Relaxed structures from a DFT study of the reaction C2H6Si* → CH3* + CH3Si* at a full inhibitor layer of dichlorodimethylsilane (bound by SiMe2Cl2 → SiC2H6* + 2 Cl*; 2.0 per nm²) on bare W(110)

They can include metastable forms and reference structures, such as a clean host or a free molecule. Learned potentials proposed many of the starting structures, and made any amorphous part.

A slab (C6Cl6H18Si3W84), relaxed in r2SCAN+rVV10 with the first 42 atoms held:
117
Lattice="12.9382 0 0 -5.9863 11.47 0 0 0 27.5" pbc="T T F"
W 3.862 0.273 6
W 11.586 0.819 6
W 6.373 1.365 6
W 1.159 1.912 6
W 8.883 2.458 6
W 3.669 3.004 6
W -1.545 3.55 6
W 6.179 4.096 6
W 0.965 4.643 6
W 8.69 5.189 6
W 3.476 5.735 6
W -1.738 6.281 6
W 5.986 6.827 6
W 0.772 7.374 6
W 8.497 7.92 6
W 3.283 8.466 6
W -1.931 9.012 6
W 5.793 9.558 6
W 0.579 10.104 6
W -4.635 10.651 6
W 3.09 11.197 6
W 0 0 8.235
W 7.724 0.546 8.235
W 2.51 1.092 8.235
W 10.235 1.639 8.235
W 5.021 2.185 8.235
W -0.193 2.731 8.235
W 7.531 3.277 8.235
W 2.317 3.823 8.235
W 10.042 4.37 8.235
W 4.828 4.916 8.235
W -0.386 5.462 8.235
W 7.338 6.008 8.235
W 2.124 6.554 8.235
W -3.09 7.101 8.235
W 4.635 7.647 8.235
W -0.579 8.193 8.235
W 7.145 8.739 8.235
W 1.931 9.285 8.235
W -3.283 9.832 8.235
W 4.441 10.378 8.235
W -0.772 10.924 8.235
W -1.536 3.546 10.445
W 3.869 0.27 10.455
W 11.582 0.811 10.493
W 6.39 1.374 10.467
W 1.15 1.9 10.467
W 8.891 2.458 10.459
W 3.66 3.007 10.464
W 6.17 4.096 10.465
W 0.982 4.649 10.481
W 8.69 5.187 10.481
W 3.471 5.726 10.483
W -1.732 6.273 10.463
W 5.984 6.823 10.458
W 0.768 7.376 10.504
W 8.509 7.912 10.474
W 3.277 8.459 10.475
W -1.932 9.009 10.489
W 5.79 9.565 10.473
W 0.577 10.111 10.484
W -4.64 10.645 10.463
W 3.085 11.201 10.478
W 2.495 1.017 12.606
W 10.226 1.631 12.635
W -0.187 2.802 12.609
W 10.072 4.433 12.618
W 4.794 4.898 12.626
W 4.608 7.655 12.609
W -0.588 8.152 12.63
W 7.067 8.749 12.584
W -0.759 10.933 12.637
W 0.013 0.027 12.721
W 7.772 0.626 12.681
W 5.052 2.19 12.708
W 7.528 3.308 12.716
W 2.315 3.716 12.715
W -0.406 5.393 12.655
W 7.285 6.054 12.672
W 2.128 6.522 12.707
W -3.099 7.102 12.701
W 1.961 9.373 12.661
W -3.266 9.845 12.66
W 4.375 10.31 12.665
Cl 0.176 9.561 14.541
Cl 11.899 1.703 14.62
Si 8.479 4.661 14.64
Cl 4.004 6.396 14.622
H 6.864 6.847 14.623
Cl 6.19 10.014 14.6
Si 3.52 2.105 14.708
Cl 0.456 6.412 14.69
Si 6.487 2.348 14.845
H 2.114 4.378 14.777
Cl -3.174 8.528 14.803
H 7.985 0.159 14.899
C 7.414 6.121 15.282
C 2.571 3.597 15.43
C 7.455 0.874 15.566
H 6.638 5.696 15.918
H 8.07 6.772 15.862
H 4.028 0.001 15.963
H 1.729 3.189 15.995
C 3.374 0.859 16.126
H 9.875 3.196 16.108
H 3.21 4.182 16.096
H 6.809 0.253 16.194
H 2.345 0.488 16.167
H 8.252 1.295 16.188
C 9.489 4.213 16.178
H 10.342 4.893 16.248
H 5.402 4.103 16.314
C 6.011 3.213 16.471
H 6.899 3.494 17.042
H 3.602 1.315 17.094
H 5.444 2.519 17.097
H 8.898 4.318 17.092
